crystal  system  theory  shortest bond from adsorbate H to surface Ge [Å]  largest change in Si-H bond length on adsorption [Å]  largest change in Si-N bond length on adsorption [Å]  largest change in C-N bond length on adsorption [Å]
SiH3(NiPr2) on the bare p(2×2)-reconstructed Ge(100) surface with buckled dimers  associative (non-dissociative) adsorption at 0.78 nm⁻²  r2SCAN+rVV10  1.78  0.080  -0.023  0.010